Simulation summary

compound; symmetry; functional; remark; highest phonon wavenumber at q = 0 (without LO–TO splitting) [1/cm]
Ge2Cd2STe3; P4/mmm; SevenNet-0 (machine-learned potential); without LO-TO splitting; 166
tetragonal TiPt2Al; P4/mmm, no. 123; PET-MAD-S 1.6 (machine-learned potential); without LO-TO splitting; 332
MgZrPd2; P63/mmc; HSE03; without LO-TO splitting; 313
orthorhombic SiCl3At; Pmn2_1, no. 31; PET-MAD-S 1.6+D3(BJ) (machine-learned potential); without LO-TO splitting; 583
hexagonal Zr2FeIn3; P6_3/mmc, no. 194; MACE-MPA-0 (machine-learned potential); "not the ground state; without LO-TO splitting"; 253
monoclinic Ag2CoAu9; C2/m, no. 12; MACE-MPA-0 (machine-learned potential); without LO-TO splitting; 143
trigonal Ca2MnS3; P-3m1, no. 164; PBEsol; "not the ground state; without LO-TO splitting"; 322
tetragonal ZnGa2GeO6; P4/mmm, no. 123; MACE-MPA-0 (machine-learned potential); without LO-TO splitting; 740